Simulation summary

* GaAl6BN8 in F-43m, No. 216, pressure: 6 GPa: HSE06 calculated smallest direct gap 4.508 eV